DFT results

compound  case  method  remark  core-level O 1s binding-energy shift (relative to its element's mean in the defect-free film) [eV]
amorphous InGaZnO4 of low density (5.53 g/cm³)  O atom (neighbours Ga at 1.82 Å (which has 4 O), Zn at 1.96 Å (4 O), In at 2.05 Å (5 O)), defect-free, quenched sample 2  LAK ΔSCF on r²SCAN geometries  not checked against measurements; a learned potential made the glass  0.21